crystal, space group, case, functional, remark, atomic volume [Å³/atom]
tetragonal ScCuAl2, P4/mmm, -, revTPSS, -, 16
hexagonal Na2CdZnP2, P-6m2, -, HSE06, -, 22
hexagonal Ti6GaSn2, P-62m, -, LDA, -, 17
Cd4Se3S, P-43m, -, PET-OMAD-S+D3(BJ) (machine-learned potential), -, 26
Ti2NiAu, P4mm, +2.4% biaxial strain in the (100) plane, HSE06, -, 15
CdHgZn4Te6, P3m1, -, LDA, -, 30
cubic B4SbAs3, P-43m, -, PBEsol, -, 15
monoclinic Mn3HgTe4, Pm, -, SevenNet-l3i5 (machine-learned potential), not the ground state, 34